Calculated properties

Crystal, Space group, System, Method, Result
CuGd3O6, P-1, temperature: 300, Boltzmann equation in the hybrid HSE06, "mean width of the phonons, as a share of their frequency, at 300 K by the Boltzmann equation in HSE06 2.69 %; share of the lattice thermal conductivity that is tunnelling between modes at 300 K by the Boltzmann equation in HSE06 13.24 %"
cobalt manganite (CoMn2O4), I41/amd, temperature: 300, Boltzmann equation in the hybrid HSE06, "mean width of the phonons, as a share of their frequency, at 300 K by the Boltzmann equation in HSE06 1.42 %; share of the lattice thermal conductivity that is tunnelling between modes at 300 K by the Boltzmann equation in HSE06 2.82 %"
Zn2NiSeO6, R3, temperature: 300, Boltzmann equation in the hybrid HSE06, "mean width of the phonons, as a share of their frequency, at 300 K by the Boltzmann equation in HSE06 2.49 %; share of the lattice thermal conductivity that is tunnelling between modes at 300 K by the Boltzmann equation in HSE06 6.88 %"
NpBi6O12, R-3, temperature: 300, Boltzmann equation in the hybrid HSE06+D3, "mean width of the phonons, as a share of their frequency, at 300 K by the Boltzmann equation in HSE06 3.60 %; share of the lattice thermal conductivity that is tunnelling between modes at 300 K by the Boltzmann equation in HSE06 19.00 %"
MoZrN2, P63/mmc, temperature: 300, Boltzmann equation in the hybrid HSE06, "mean width of the phonons, as a share of their frequency, at 300 K by the Boltzmann equation in HSE06 0.24 %; share of the lattice thermal conductivity that is tunnelling between modes at 300 K by the Boltzmann equation in HSE06 0.19 %"
tricalcium aluminate (Ca3Al2O6), R3, temperature: 300, Boltzmann equation in the hybrid HSE06, "mean width of the phonons, as a share of their frequency, at 300 K by the Boltzmann equation in HSE06 10.87 %"
AlMoO3, P21/m, temperature: 300, Boltzmann equation in the hybrid HSE06, "mean width of the phonons, as a share of their frequency, at 300 K by the Boltzmann equation in HSE06 0.88 %; share of the lattice thermal conductivity that is tunnelling between modes at 300 K by the Boltzmann equation in HSE06 1.08 %"
rutile TiO2, P42/mnm, temperature: 300, Boltzmann equation in the hybrid HSE06, "mean width of the phonons, as a share of their frequency, at 300 K by the Boltzmann equation in HSE06 23.11 %"